DFT results

AM05 run on zinc-blende gallium monophosphide, Si_Ga defect, 6.25% Si doping finished: computed maximum bandgap in the neighbourhood of the Fermi energy = 1.509 eV, computed energy of the lowest unoccupied state relative to the highest occupied state = 0.000 eV [measured: GaP (F-43m): band gap = 2.24 eV (p-type)]
HSE run on Se6Sn2Ti (P-3m1, #164) finished: computed maximum bandgap in the neighbourhood of the Fermi energy = 0.766 eV, computed energy of the lowest unoccupied state relative to the highest occupied state = 0.766 eV
PBE+D3(BJ) run on ZrSn4S8Se2 (P3m1) finished: computed maximum bandgap in the neighbourhood of the Fermi energy = 0.530 eV, computed energy of the lowest unoccupied state relative to the highest occupied state = 0.530 eV
HSEsol run on TiSi5C6 (P3m1), neutral Si vacancy (site 2 of 5), 48-atom cell finished: computed maximum bandgap in the neighbourhood of the Fermi energy = 0.892 eV, computed energy of the lowest unoccupied state relative to the highest occupied state = 0.892 eV